{"compound": "HfRuAl2", "space_group": "F-43m", "system": "on the lattice of TiRuAl2", "method": "HSE", "calculated Eg (direct) [eV]": 0.677}
{"compound": "TiV₅ intermetallic", "space_group": "P2/m", "method": "r2SCAN+SOC", "density of states N(E) averaged over approximately EF ± 0.4 eV [states/eV per atom]": 1.575}
{"compound": "Ca2PtSe", "space_group": "R-3m", "method": "GW (G0W0@r2SCAN)", "calculated bandgap energy [eV]": 1.58}
{"compound": "MnPt₄ intermetallic", "space_group": "I4/m", "method": "r²SCAN", "remark": "not the ground state", "mean atomic volume [Å³ per atom]": 15.2}